Calculated properties

the gas-phase dissociative electron attachment e⁻ + VHEt3 → VHEt2⁻ (rearranged) + C2H5 | PBE0-D3(BJ)//ωB97X-D3(BJ) (remark: not checked against measurements) | 0 K thermochemical threshold energy 0.85 eV
gas-phase ion-pair formation e⁻ + In(NH2)(NHtBu)2 → In(NH2)(NHtBu)⁻ + NHtBu⁺ (rearranged) + e⁻ | r²SCAN-D4//ωB97X-D3(BJ) (remark: not checked against measurements) | 0 K thermochemical threshold energy 5.73 eV
gas-phase dissociative attachment (e + Fe(CO)(NO)$_2$ → CO + Fe(NO)$_2$⁻) | ωB97M-V//ωB97X-D3(BJ) (remark: not checked against measurements; spin-contaminated) | 0 K thermochemical threshold energy -0.90 eV
gas-phase ion-pair formation e⁻ + V(NtBu)F3 → V(NtBu)F2⁺ + F⁻ + e⁻ | PBE0-D3(BJ)//ωB97X-D3(BJ) (remark: not checked against measurements) | 0 K thermochemical threshold energy 10.36 eV
gas-phase ion-pair formation e⁻ + AsMe2(OtBu) → AsMe2⁻ + OtBu⁺ (rearranged) + e⁻ | CCSD(T)//ωB97X-D3(BJ) (remark: not checked against measurements) | 0 K thermochemical threshold energy 8.46 eV
I atom elimination from CoI(CO)$_3$ upon gas-phase electron capture to leave the Co(CO)$_3$⁻ anion | CCSD(T)//ωB97X-D3(BJ) (remark: not checked against measurements; a large triples correction; a ground state's spin is unsure) | 0 K thermochemical threshold energy 0.15 eV
gas-phase dissociative ionization e⁻ + PdCp(NH2) → Pd(NH2)⁺ + Cp + 2 e⁻ | CCSD(T)//ωB97X-D3(BJ) (remark: not checked against measurements; a large triples correction) | 0 K thermochemical threshold energy 10.45 eV
gas-phase ion-pair formation e⁻ + AsCl2(OiPr) → AsCl(OiPr)⁺ + Cl⁻ + e⁻ | PBE0-D3(BJ)//ωB97X-D3(BJ) (remark: not checked against measurements) | 0 K thermochemical threshold energy 7.42 eV